DFT results

Task: estimate the DFT-PBEsol result for Ge_Al (site 2 of 2) in tetragonal Ru₂Ir₂CuAl₃ (space group I4̄m2, No. 119) (8.33% Ge).
Answer: lattice parameter a 4.200 Å, unit-cell edge length c 11.90 Å, mean distance between the dopant and its 8 nearest neighbours 2.559 Å and change in average atomic volume 0.122 %

Q: What does DFT-PBEsol give for macedonite (lead titanate) (under +2% of biaxial strain in the (001) plane)?
A: The lattice parameter a is 3.952 Å and the unit-cell edge length c is 4.032 Å.
In the lab, unstrained PbTiO3 (tetragonal perovskite, P4mm) shows a = 3.896, c = 4.144 Å (298 K).

Task: estimate the DFT-PBE result for monoclinic In₄GaP₃As₂ (space group Cm, No. 8).
Answer: lattice parameter a 13.99 Å, cell length b 4.208 Å and unit-cell edge length c 10.33 Å

Task: estimate the DFT-r2SCAN result for monoclinic Ca₅ZnO₆ (space group P2/m, No. 10).
Answer: lattice parameter a 5.802 Å, cell length b 3.340 Å, unit-cell edge length c 8.158 Å, density ρ 3.800 g cm⁻³, average distance from each atom to its closest neighbor 2.331 Å and Zn–neighbour distance averaged over the 6 closest atoms 2.295 Å